Simulation summary

SevenNet-l3i5 (machine-learned potential) gives CaBiBO4 in C2/m an atomic volume of 13.9 Å^3/atom. DFT (PBEsol) gives InAl3N4 in P3m1, no. 156 (at 8 gigapascals) an atomic volume of 11.2 Å^3/atom.